## amorphous InGaZnO_x (In/Ga/Zn molar ratio 5/1/6), Zn atom (neighbours O at 1.94, 1.98 and 2.03 Å; H at 1.74 Å; nearest metal Zn at 3.01 Å; 1.74 Å from the defect) at an O vacancy holding one H (charge +1; as H on metal; the missing O was bonded to 4 Zn; nearest metals Zn at 1.9 Å, Zn at 1.9 Å, Zn at 1.9 Å, Zn at 2.2 Å and Ga at 3.4 Å)
HSE06 ΔSCF on r²SCAN geometries results
remark: not checked against measurements; a learned potential made the glass; without the cell's charged background, about 0.2 eV higher per unit of positive charge
core-level Zn 2p binding-energy shift (relative to its element's mean in the defect-free film): 0.28 eV